Computed values

Formula & Space group & Method & Remark & Magnetization M [μB/atom] \\
\hline
TbFe6Sn6 & Cmcm & r2SCAN & 4f moments left out; the magnetic order is undecided & 0.00 \\
Zn16Nb7SbN24 & Pm & r2SCANh & - & 0.00 \\
TiSi & P63/mmc & r2SCAN & - & 0.00 \\
Mg2ZnO3 & Immm & r2SCAN+rVV10 & - & 0.00 \\